Calculated properties

r2SCAN on r2SCAN+rVV10 geometries predicts that the reaction Si-OH + HF → Si-F + H2O of one molecule with one Si-OH bond in amorphous SiO2 (OH/Si = 1/6, modeled as Si36O75H6) (on average for 3 bonds taken as representative) (remark: barely checked against measurements; the glass is a bond-switching model; probably about 0.2 eV too low, to judge by coupled cluster on molecules; at some sites a higher saddle may lie on the way) has an energy of the activated complex relative to the free gas and the bare glass of 0.73 eV and an activation energy Ea from the lowest-energy pre-reaction state at the bond of 1.15 eV.

r2SCAN-D4/SMD//B3LYP-D4 predicts that aqueous-phase Si–N bond cleavage by H2O in the silicon nitride model cluster Si(NH2)3-NHSi(OH)3 (associative route in pure H₂O, 3 explicit waters in addition to the reactants) (remark: this method missed its lab check; the change with temperature is unreliable; probably overstates the barrier, as another protonated group would leave first; ωB97M-V's Si-N barriers are far below those from measured etch rates) has a common logarithm of the transition-state theory (TST) rate per bond per second in pure water at 80 °C of 5.3 and a common logarithm of the transition-state theory (TST) rate per bond per second in pure water at 160 °C of 5.5.

HSE06+rVV10 on r2SCAN+rVV10 geometries gives one Ir atom on free-standing monolayer 1H-MoS2 with a vacancy of one Mo and all its six S neighbours (remark: the same calculation in r2SCAN+rVV10 missed its lab check; the empty opening is metastable) a binding energy at the most stable site, relative to the free atom (positive = bound) of 7.89 eV and an energy of the lowest-energy site referenced to the adatom on the pristine sheet of -4.86 eV.

r2SCAN+rVV10 predicts that a freestanding MgO thin film with (100) surfaces and 8 cation layers derived from the Fm-3m rocksalt structure (cell: 2×2, cell area: 35 Å², HF uptake: 4 per face per cell) (remark: not checked against measurements; it may have no barrier to the lower form; sensitive to the arrangement of H; only metastable) has a mean bond length of F bound to 1 cation (at the face with the higher vacuum level) of 1.85 Å, a mean Bader charge of F bound to 1 cation (at the face with the higher vacuum level) of -0.84 e, a mean M–(μ_5-F) bond distance on the face with the higher vacuum energy level of 2.17 angstrom, an avg. F Bader charge (bound to 5 cations, higher-E_vac face) of -0.91 e, a mean M–(μ_5-O) bond distance on the face with the higher vacuum energy level of 2.01 angstrom and an avg. O Bader charge (bound to 5 cations, higher-E_vac face) of -1.63 e.

HSE06-D3(BJ)//r2SCAN+rVV10 gives the etch step (*Ge)SiCl3 → *GeCl + SiCl2(g) (SiCl2 leaving; once the site has reacted with 2 HCl) on Si0.5Ge0.5(100)(2×1) with two Cl per dimer (one on each atom) (Si site with initial bond lengths Si–Cl 2.03, 2.03, 2.04 Å and Si–Ge 2.43 Å, 2.03 and 2.43 Å bonds cleaved, 1.22 nm² cell) (remark: includes the strain of a crowded layer; its k-points omit Γ, so the gap may be too wide; one random arrangement of the alloy) a calculated gap between the highest occupied and lowest unoccupied levels of the thin slab before reaction, including surface states of 2.01 eV, a position of the slab's highest filled level prior to reaction, with the vacuum level set to zero of -6.57 eV, a slab conduction band minimum (CBM) including surface states, relative to vacuum, before reaction of -4.56 eV and a calculated thin-slab energy gap at the reaction saddle point, taking surface states into account of 1.21 eV.

r2SCAN+rVV10 predicts that the reaction Si-Si + HF → Si-F + H-Si of one molecule with one Si-Si bond in Si-rich hydrogenated amorphous silicon nitride (a-SiN:H, 13 at.% H, Si52N56H16 supercell) (at one 2.56 Å bond picked for a low transition state, with the attacked Si bonded to 1 H, 2 N and 1 Si, and the leaving Si to 1 N and 3 Si at angles of 89°, 118° and 126° to the bond, before the molecule comes) (remark: the glass is a bond-switching model) has a partial charge of the attacked silicon from Bader analysis of 2.15 e and an atoms-in-molecules (AIM) net charge of the leaving silicon of 0.91 e.

r2SCAN+rVV10 predicts that ZrCp(NMe2)3 adsorbed on Si(110), with one H on each top Si atom (molecular adsorption, coverage 0.80 nm⁻²) (remark: not checked against measurements) has an energy of adsorption, negative when adsorption is favorable of -0.60 eV.

HSE06 on r2SCAN geometries gives a Ga atom (neighbours O at 1.81, 1.84, 1.86 and 1.87 Å; nearest metal Ga at 3.05 Å; 2.39 Å from the defect) at interstitial H (charge 0; as H on metal; nearest metals Ga at 2.0 Å, Ga at 2.4 Å, Ga at 2.9 Å, Ga at 3.0 Å and Ga at 3.0 Å) in amorphous Ga-Zn oxide (Ga:Zn = 5:1) (remark: a learned potential made the glass; this method's Ga and In couplings were 30 to 70% too small in two measured radicals; the isotropic part lacks core polarization; this form is never the stable one in HSE06) an a_iso for ⁶⁹Ga of -37.8 MHz, a smallest-magnitude ⁶⁹Ga A-tensor principal value of -36.6 MHz, a ⁶⁹Ga HFC tensor principal value of intermediate magnitude of -37.9 MHz and a largest-magnitude principal component of the gallium-69 hyperfine interaction of -38.9 MHz.

r2SCAN with semicore states gives an In atom (bonded to 6 O at 2.11 to 2.39 Å) in amorphous InGaZnO4 (cooled at 3 K/ps) (defect-free, quenched sample 7) (remark: such values missed their lab check, which had only other elements; a learned potential made the glass) a ¹¹⁵In nuclear quadrupole coupling constant (C_Q) of 263 MHz.

DFT (r2SCAN) predicts that ZnCaSi (P63/mmc) (after r2SCAN structural relaxation) has a ρλ along the a axis at constant λ of 91.0 ×10⁻¹⁶ Ω m², a c-axis ρ₀λ figure of merit in the constant-mean-free-path approximation of 91.6 ×10⁻¹⁶ Ω m² and a ρλ product (constant mean free path, from the direction-averaged conductivity) of 91.2 ×10⁻¹⁶ Ω m².

DFT-PBEsol gives the (9 9 -2) surface of Mo (Im-3m) (unreconstructed, vicinal to (110)) (remark: not checked against measurements) an electron work function of 4.5 eV.

ωB97M-V//ωB97X-D3(BJ) gives the gas-phase dissociation InCl2Br → InClBr + Cl (remark: not checked against measurements) a bond dissociation energy (BDE) at 0 K of 3.68 eV.

r2SCAN+rVV10 gives a cluster of 3 Ir atoms on the clean rutile TiO2(110) surface (without surface reaction) (remark: this method missed its lab check; depends on the slab's thickness) an energy of the heaped or upright form less the flat-lying form of -0.03 eV.

ωB97X-D3(BJ) predicts that the gas-phase protolysis Ni(CH2CHCH2)Cp + HCl → Ni(CH2CHCH2)Cl + CpH has a newly formed Ni–Cl bond distance in product 1 of 2.08 angstrom, a Mayer bond order between the newly bonded Ni and Cl atoms in the first product of 0.92, a Hirshfeld charge of Ni in the first product of 0.16 e, an interatomic distance R(H-C) of the newly created bond in the second product of 1.11 angstrom and a second-product Mayer bond order for the newly created H–C bond of 0.92.

DFT (LDA) predicts that (Mg, Ti)-codoped w-AlN with Mg on 16.7% and Ti on 16.7% of cation sites ((0001) epitaxial film, +2% biaxial strain, alloy modeled by one Al32Mg8Ti8N48 SQS) (remark: not checked against measurements) has a static relative permittivity εr normal to c at constant strain of 10.07 and a c-axis static dielectric constant, strain-clamped of 13.85.

optB88-vdW//r2SCAN+rVV10 predicts that the reaction C2H3O2* + H2 → AcOH + H* at a full inhibitor layer of acetic acid (bound by AcOH + OH* → C2H3O2* + H2O; 5.7 per nm²) on OH-covered wurtzite CoO(0001) (5.7 bridging OH/nm²) as a model for the native oxide on Co (simulation cell cross-section 1.40 nm²) (remark: r2SCAN+rVV10 missed its lab check on layers' densities and losses; this method nearly closes the oxide's gap) has an adsorbed-product state energy with respect to the isolated reactants of 0.53 eV, a ΔEr for non-interacting reactants going to non-interacting products of 1.77 eV and a by-product desorption energy of 1.24 eV.